Formula & Symmetry & Functional & Formation energy [eV per atom] \\
\hline
rhombohedral CsNa$_{2}$BiF$_{6}$ & R3, rhombohedral & r2SCAN+rVV10 & -2.9 \\